DFT results

* AgCuHgGeTe₄ (I4̄), neutral tellurium-on-germanium antisite, vs. pure elements, 32 atoms/cell: mBEEF (remark: doubtful: it includes the strain energy of another functional's geometry) ΔE_f 1.3 eV
* HfZrSe₃Te (Pm), neutral selenium-on-tellurium antisite (next to 1 Hf and 2 Zr), vs. pure elements, 24 atoms/cell: PET-OMat-S+D3(BJ) (machine-learned potential) ΔE_f -0.7 eV
* K₂Li₂HfSe₄ (C2/m), neutral vacancy on the lithium sublattice, vs. pure elements, 27 atoms/cell: r2SCAN+SOC (remark: doubtful: it includes the strain energy of another functional's geometry) ΔE_f 3.0 eV
* Ga₇Te₁₀ (R32), neutral vacancy on the gallium sublattice (site 3 of 3), Ga-rich limit, 34-atom supercell: PET-OMat-S (machine-learned potential) ΔE_f 1.5 eV
* Ga₆PAs₃Sb₂ (C222), neutral oxygen in an interstitial position, vs. pure elements, 24 atoms/cell: r2SCAN ΔE_f -1.6 eV
* In₃Se₂S (P3m1), neutral vacancy on the indium sublattice (site 1 of 6), vs. pure elements, 36 atoms/cell: r2SCAN+D3(BJ) ΔE_f 3.2 eV
* Zn₄Al₃ (P6₃/m), neutral aluminum-on-zinc antisite (next to 3 Al and 9 Zn), Al-rich limit, 28-atom supercell: MS2 (remark: doubtful: it includes the strain energy of another functional's geometry) ΔE_f 0.1 eV
* ordered Hg₀.₁₂₅Zn₀.₈₇₅S (Cm), neutral vacancy on the sulfur sublattice (site 3 of 8), vs. pure elements, 32 atoms/cell: PBEsol ΔE_f 3.7 eV
* ordered In₀.₄Ga₀.₆As (Cm), neutral interstitial gallium, vs. pure elements, 30 atoms/cell: PBEsol ΔE_f 2.1 eV
* In₂Te (P3̄m1), neutral interstitial indium, In-rich limit, 54-atom supercell: SevenNet-l3i5 (machine-learned potential) (remark: doubtful: it relaxed to a cell whose proportions differ from the given one's by over 8%) ΔE_f 0.4 eV
* Na₅PuO₆ (C2/m), neutral vacancy on the sodium sublattice (site 2 of 3), vs. pure elements, 36 atoms/cell: PBEsol ΔE_f 3.2 eV
* ordered Sb₂S₁.₅Se₁.₅ (P2₁/m), neutral vacancy on the antimony sublattice (next to 3 S and 3 Se), vs. pure elements, 40 atoms/cell: r2SCAN+rVV10 (remark: doubtful: it includes the strain energy of another functional's geometry) ΔE_f 2.8 eV
* Pt₃Se₄ (R3̄m), neutral vacancy on the platinum sublattice (next to 6 Se), Se-rich limit, 28-atom supercell: rVV10 ΔE_f 2.3 eV
* ScIn₆GaN₈ (Pm), neutral interstitial nitrogen, vs. pure elements, 32 atoms/cell: r2SCAN+D3(BJ) (remark: doubtful: it includes the strain energy of another functional's geometry) ΔE_f 1.8 eV
* Tl2VF6 (Fm-3m), neutral V vacancy, 36-atom cell, from the pure elements: optB88-vdW (remark: doubtful: it includes the strain energy of another functional's geometry) ΔE_f 10.0 eV
* Hf₂RuGe₂ (P4/mbm), neutral vacancy on the hafnium sublattice, vs. pure elements, 30 atoms/cell: SevenNet-0 (machine-learned potential) ΔE_f 2.2 eV